DFT results

[optB88-vdW//rev-vdW-DF2] adlayer of dmap on Ni-terminated δ-Ni2Si(100) (axes b < a < c), 1.05 nm² cell, dmap: 1-dimethylamino-2-propoxide (remark: not checked against measurements; a forced packing, past saturation): adsorbate formation energy, averaged over the adlayer at 4.8/nm², with respect to CH4(g), H2O(g), NH3(g) and H2(g) = 3.92 eV
[RPBE//rev-vdW-DF2] atomic Co overlayer on CoSi(100) with both Co and Si exposed, A = 1.17 nm² (remark: not checked against measurements): average formation energy per adsorbate at a coverage of 0.9 nm⁻², relative to bulk Co = 0.96 eV, average formation energy per adsorbate at a coverage of 20.5 nm⁻², relative to bulk Co = 0.28 eV, average formation energy per adsorbate at a coverage of 23.0 nm⁻², relative to bulk Co = 0.39 eV
[RPBE//rev-vdW-DF2] CHC adlayer on the Mo(321) surface, A = 1.11 nm² (remark: a forced packing, past saturation): E_f per adsorbate at 11.7 nm⁻² (average, referenced to CH4(g) and H2(g)) = 3.34 eV
[rev-vdW-DF2] CH3CH(CH3)O on Ti5Si3(0001) with mixed Si/Ti termination, A = 1.44 nm² (remark: not checked against measurements; the program warned about an electronic state): average formation energy per adsorbate at a coverage of 0.7 nm⁻², relative to gas-phase CH4, H2O and H2 = -0.72 eV, average formation energy per adsorbate at a coverage of 1.4 nm⁻², relative to gas-phase CH4, H2O and H2 = -0.68 eV, average formation energy per adsorbate at a coverage of 2.8 nm⁻², relative to gas-phase CH4, H2O and H2 = -0.33 eV, average formation energy per adsorbate at a coverage of 3.5 nm⁻², relative to gas-phase CH4, H2O and H2 = -0.13 eV, average formation energy per adsorbate at a coverage of 4.2 nm⁻², relative to gas-phase CH4, H2O and H2 = 0.05 eV, average formation energy per adsorbate at a coverage of 4.9 nm⁻², relative to gas-phase CH4, H2O and H2 = 0.25 eV
[rev-vdW-DF2] H overlayer of adatoms on Si-terminated TaSi2(10-12), A = 1.53 nm² (remark: not checked against measurements; the surface itself rearranges): average formation energy per adsorbed species at 15.7 per square nanometre, relative to H2 in the gas phase = -0.17 eV, average formation energy per adsorbed species at 17.7 per square nanometre, relative to H2 in the gas phase = -0.15 eV, average formation energy per adsorbed species at 21.6 per square nanometre, relative to H2 in the gas phase = -0.09 eV
[optB88-vdW//rev-vdW-DF2] an adlayer of N(CH3)2 on Al-terminated γ-TiAl(110), 1.37 nm² cell (remark: not checked against measurements): average formation energy per adsorbate at a coverage of 0.7 nm⁻², relative to gas-phase CH4, NH3 and H2 = 0.82 eV, average formation energy per adsorbate at a coverage of 1.5 nm⁻², relative to gas-phase CH4, NH3 and H2 = 0.83 eV, average formation energy per adsorbate at a coverage of 2.2 nm⁻², relative to gas-phase CH4, NH3 and H2 = 0.89 eV, average formation energy per adsorbate at a coverage of 2.9 nm⁻², relative to gas-phase CH4, NH3 and H2 = 0.92 eV, average formation energy per adsorbate at a coverage of 3.7 nm⁻², relative to gas-phase CH4, NH3 and H2 = 0.99 eV, average formation energy per adsorbate at a coverage of 4.4 nm⁻², relative to gas-phase CH4, NH3 and H2 = 1.06 eV
[optB88-vdW//rev-vdW-DF2] adlayer of Cp on Si-terminated IrSi(011) (axes b < a < c), A = 1.57 nm² (remark: not checked against measurements): E_f per adsorbate at 5.1 nm⁻² (average, referenced to CH4(g) and H2(g)) = 5.47 eV
[rev-vdW-DF2] BH adlayer on the Ir(211) surface, A = 1.09 nm²: E_f per adsorbate at 20.1 nm⁻² (average, referenced to BH3(g) and H2(g)) = -1.73 eV, E_f per adsorbate at 21.0 nm⁻² (average, referenced to BH3(g) and H2(g)) = -1.66 eV, E_f per adsorbate at 21.9 nm⁻² (average, referenced to BH3(g) and H2(g)) = -1.60 eV, E_f per adsorbate at 23.8 nm⁻² (average, referenced to BH3(g) and H2(g)) = -1.48 eV